With r²SCAN, we obtain for Sc<sub>4</sub>OsHg<sub>3</sub> (P4/mmm, No. 123) an interband part of Im ε(ω) at a photon energy of 0.5 eV of 23, an interband part of Im ε(ω) at a photon energy of 0.75 eV of 10, an interband part of Im ε(ω) at a photon energy of 1 eV of 8.6, an interband part of Im ε(ω) at a photon energy of 1.25 eV of 11, an interband part of Im ε(ω) at a photon energy of 1.5 eV of 14 and an interband part of Im ε(ω) at a photon energy of 2 eV of 19.
Calculations on Sc<sub>4</sub>Pd<sub>5</sub>Al (P4/mmm, No. 123) with r²SCAN yield an interband part of Im ε(ω) at a photon energy of 3 eV of 5.2 and an interband part of Im ε(ω) at a photon energy of 5 eV of 13.
Calculations on Mg<sub>2</sub>Pt<sub>3</sub>Ga (R-3m, No. 166) with r²SCAN yield an interband part of Im ε(ω) at a photon energy of 3 eV of 12 and an interband part of Im ε(ω) at a photon energy of 5 eV of 7.3.
With r²SCAN, we obtain for Ba<sub>2</sub>Pt<sub>3</sub>ZnSn<sub>4</sub> (P-4m2, No. 115) an interband part of Im ε(ω) at a photon energy of 0.5 eV of 48, an interband part of Im ε(ω) at a photon energy of 0.75 eV of 31, an interband part of Im ε(ω) at a photon energy of 1 eV of 24, an interband part of Im ε(ω) at a photon energy of 1.25 eV of 21, an interband part of Im ε(ω) at a photon energy of 1.5 eV of 22 and an interband part of Im ε(ω) at a photon energy of 2 eV of 16.
Calculations on La<sub>2</sub>Au<sub>5</sub>Zn<sub>5</sub> (Pmmm, No. 47) with r²SCAN yield an interband part of Im ε(ω) at a photon energy of 0.5 eV of 97, an interband part of Im ε(ω) at a photon energy of 0.75 eV of 62, an interband part of Im ε(ω) at a photon energy of 1 eV of 31, an interband part of Im ε(ω) at a photon energy of 1.25 eV of 23, an interband part of Im ε(ω) at a photon energy of 1.5 eV of 18 and an interband part of Im ε(ω) at a photon energy of 2 eV of 15.
Calculations on Ta<sub>4</sub>InSnC<sub>2</sub> (P-6m2, No. 187) with r²SCAN yield an interband part of Im ε(ω) at a photon energy of 0.5 eV of 56, an interband part of Im ε(ω) at a photon energy of 0.75 eV of 41, an interband part of Im ε(ω) at a photon energy of 1 eV of 41, an interband part of Im ε(ω) at a photon energy of 1.25 eV of 32, an interband part of Im ε(ω) at a photon energy of 1.5 eV of 21 and an interband part of Im ε(ω) at a photon energy of 2 eV of 15.
With r²SCAN, we obtain for Ag<sub>3</sub>Al<sub>4</sub> (R3m, No. 160) an interband part of Im ε(ω) at a photon energy of 3 eV of 10 and an interband part of Im ε(ω) at a photon energy of 5 eV of 3.1.
Calculations on AgSnGeS4 (Imma) with r²SCAN yield an interband part of Im ε(ω) at a photon energy of 0.5 eV of 0.06, an interband part of Im ε(ω) at a photon energy of 0.75 eV of 2.3, an interband part of Im ε(ω) at a photon energy of 1 eV of 1.9, an interband part of Im ε(ω) at a photon energy of 1.25 eV of 0.50, an interband part of Im ε(ω) at a photon energy of 1.5 eV of 2.0 and an interband part of Im ε(ω) at a photon energy of 2 eV of 3.1.
Calculations on YSc3Ni2 (C2/m) with r²SCAN yield an interband part of Im ε(ω) at a photon energy of 3 eV of 13 and an interband part of Im ε(ω) at a photon energy of 5 eV of 6.5.
With r²SCAN, we obtain for ZrRh<sub>5</sub>Zn<sub>2</sub> (I4/mmm, No. 139) an interband part of Im ε(ω) at a photon energy of 3 eV of 19 and an interband part of Im ε(ω) at a photon energy of 5 eV of 8.5.
With r²SCAN, we obtain for La3CuAg2In3 (P-62m) an interband part of Im ε(ω) at a photon energy of 0.5 eV of 51, an interband part of Im ε(ω) at a photon energy of 0.75 eV of 44, an interband part of Im ε(ω) at a photon energy of 1 eV of 43, an interband part of Im ε(ω) at a photon energy of 1.25 eV of 33, an interband part of Im ε(ω) at a photon energy of 1.5 eV of 24 and an interband part of Im ε(ω) at a photon energy of 2 eV of 21.
Calculations on SrCa2SnN (P4/mmm) with r2SCAN+rVV10 yield an interband part of Im ε(ω) at a photon energy of 0.5 eV of 13, an interband part of Im ε(ω) at a photon energy of 0.75 eV of 16, an interband part of Im ε(ω) at a photon energy of 1 eV of 11, an interband part of Im ε(ω) at a photon energy of 1.25 eV of 5.4, an interband part of Im ε(ω) at a photon energy of 1.5 eV of 3.5 and an interband part of Im ε(ω) at a photon energy of 2 eV of 1.3.
Calculations on ordered Ba<sub>0.75</sub>Ca<sub>0.25</sub>B<sub>6</sub> (P4/mmm, No. 123) with r²SCAN yield an interband part of Im ε(ω) at a photon energy of 0.5 eV of 0.01, an interband part of Im ε(ω) at a photon energy of 0.75 eV of 0.01, an interband part of Im ε(ω) at a photon energy of 1 eV of 0.03, an interband part of Im ε(ω) at a photon energy of 1.25 eV of 0.06, an interband part of Im ε(ω) at a photon energy of 1.5 eV of 0.13 and an interband part of Im ε(ω) at a photon energy of 2 eV of 1.8.
With r2SCAN+rVV10, we obtain for GeSbS (C2/m, No. 12) an interband part of Im ε(ω) at a photon energy of 3 eV of 8.5 and an interband part of Im ε(ω) at a photon energy of 5 eV of 12.
With r²SCAN, we obtain for HfAgIn<sub>2</sub> (P4/mmm, No. 123) an interband part of Im ε(ω) at a photon energy of 3 eV of 23 and an interband part of Im ε(ω) at a photon energy of 5 eV of 5.0.
With r²SCAN, we obtain for Y<sub>2</sub>PtGe<sub>6</sub> (Amm2, No. 38) an interband part of Im ε(ω) at a photon energy of 3 eV of 16 and an interband part of Im ε(ω) at a photon energy of 5 eV of 8.3.
Calculations on Zr7Pd3 (P63mc) with r²SCAN yield an interband part of Im ε(ω) at a photon energy of 0.5 eV of 100, an interband part of Im ε(ω) at a photon energy of 0.75 eV of 73, an interband part of Im ε(ω) at a photon energy of 1 eV of 46, an interband part of Im ε(ω) at a photon energy of 1.25 eV of 40, an interband part of Im ε(ω) at a photon energy of 1.5 eV of 31 and an interband part of Im ε(ω) at a photon energy of 2 eV of 21.
Calculations on Ba<sub>2</sub>RhPt (Amm2, No. 38) with r²SCAN yield an interband part of Im ε(ω) at a photon energy of 0.5 eV of 6.4, an interband part of Im ε(ω) at a photon energy of 0.75 eV of 8.7, an interband part of Im ε(ω) at a photon energy of 1 eV of 10, an interband part of Im ε(ω) at a photon energy of 1.25 eV of 11, an interband part of Im ε(ω) at a photon energy of 1.5 eV of 13 and an interband part of Im ε(ω) at a photon energy of 2 eV of 13.
Calculations on Y<sub>2</sub>PdSi<sub>3</sub> (P6/mmm, No. 191) with r²SCAN yield an interband part of Im ε(ω) at a photon energy of 3 eV of 12 and an interband part of Im ε(ω) at a photon energy of 5 eV of 7.9.
Calculations on Dy<sub>7</sub>Co<sub>4</sub>InGe<sub>12</sub> (P4/m, No. 83) with r²SCAN yield an interband part of Im ε(ω) at a photon energy of 3 eV of 17 and an interband part of Im ε(ω) at a photon energy of 5 eV of 11.
With r²SCAN, we obtain for Sr<sub>2</sub>CaAu<sub>4</sub>Sn<sub>3</sub> (P-4m2, No. 115) an interband part of Im ε(ω) at a photon energy of 3 eV of 11 and an interband part of Im ε(ω) at a photon energy of 5 eV of 5.1.
With r²SCAN, we obtain for LaNb2N4 (Cmcm) an interband part of Im ε(ω) at a photon energy of 3 eV of 9.1 and an interband part of Im ε(ω) at a photon energy of 5 eV of 9.1.
Calculations on HfNiP2 (P4/nmm) with r²SCAN yield an interband part of Im ε(ω) at a photon energy of 3 eV of 16 and an interband part of Im ε(ω) at a photon energy of 5 eV of 9.6.
Calculations on Ba<sub>2</sub>AgAl (R3m, No. 160) with r2SCAN+rVV10 yield an interband part of Im ε(ω) at a photon energy of 0.5 eV of 49, an interband part of Im ε(ω) at a photon energy of 0.75 eV of 32, an interband part of Im ε(ω) at a photon energy of 1 eV of 34, an interband part of Im ε(ω) at a photon energy of 1.25 eV of 25, an interband part of Im ε(ω) at a photon energy of 1.5 eV of 17 and an interband part of Im ε(ω) at a photon energy of 2 eV of 7.5.